PBEsol+D3(BJ) predicts that the (10-10) surface of wurtzite GaSb (P63mc) (14.9 Å film) (remark: doubtful: it includes the strain energy of another functional's geometry) has a specific surface energy of 0.7 J m-2.
PET-OMAD-S (machine-learned potential) predicts that the (110) surface of Zr2OsCu (P4/mmm) (9.2 Å film) has a specific surface energy of 1.7 J m-2.
DFT (r2SCAN) gives a (100)-oriented orthorhombic AlIn2P2As surface (Imm2) (d_slab = 4.2 Å) (remark: doubtful: it includes the strain energy of another functional's geometry) a specific surface energy of 0.6 J m-2.
PET-MAD-S 1.6 (machine-learned potential) predicts that a (0001)-oriented hexagonal Si3As3N surface (P6_3/m) (d_slab = 3.8 Å) has a specific surface energy of 0.1 J m-2.
PET-MAD-S 1.6 (machine-learned potential) gives a (11-20)-oriented rhombohedral Al3In2As4Sb surface (R3m) (d_slab = 8.4 Å) a specific surface energy of 0.6 J m-2.
DFT (PBEsol) predicts that a (010)-oriented orthorhombic LaBO3 surface (Pnma) (d_slab = 10.2 Å) has a specific surface energy of 1.3 J m-2.
DFT (PBEsol) gives a (11-20)-oriented rhombohedral Al3In2As5 surface (R3m) (d_slab = 8.3 Å) a specific surface energy of 0.6 J m-2.
PET-OMat-S (machine-learned potential) predicts that the (010) surface of TaNbO5 (Cm) (5.8 Å film) has a specific surface energy of 0.6 J m-2.
PET-OMat-S (machine-learned potential) gives a (100)-oriented monoclinic Al2NiCo surface (P2_1) (d_slab = 13.7 Å) a specific surface energy of 1.8 J m-2.
DFT (PBE) predicts that a (110)-oriented chalcopyrite GaAgS2 surface (d_slab = 7.9 Å) (remark: doubtful: it includes the strain energy of another functional's geometry) has a specific surface energy of 0.3 J m-2.
r2SCAN+D3(BJ)-ATM gives a (100)-oriented orthorhombic Ga3PAs2 surface (Imm2) (d_slab = 6.0 Å) (remark: doubtful: it includes the strain energy of another functional's geometry) a specific surface energy of 0.9 J m-2.
DFT (PBE) predicts that a (001)-oriented cubic Ti2C surface (d_slab = 6.5 Å) has a specific surface energy of 1.9 J m-2.
DFT (r2SCAN) predicts that a (010)-oriented monoclinic In2Ni3Sb2 surface (Cm) (d_slab = 6.1 Å) (remark: doubtful: it includes the strain energy of another functional's geometry) has a specific surface energy of 1.1 J m-2.
DFT (PBEsol) gives a (100)-oriented monoclinic CoMo2S4 surface (C2/m) (d_slab = 11.3 Å) (remark: doubtful: it includes the strain energy of another functional's geometry) a specific surface energy of 2.6 J m-2.
Experimentally, Ti (phase not stated) has a mean surface energy of 1.69 J/m² (at melting point). DFT (PBE) predicts that a (001)-oriented fcc Ti surface (d_slab = 12.2 Å) (remark: doubtful: it includes the strain energy of another functional's geometry) has a specific surface energy of 1.6 J m-2.
DFT-LDA gives the (110) surface of BeTe (F-43m) (9.9 Å film) (remark: doubtful: it includes the strain energy of another functional's geometry) a specific surface energy of 0.7 J m-2.